## MgCd₂O₃ [P-3m1]
HSE06 results
calculated electronic band gap: 2.04 eV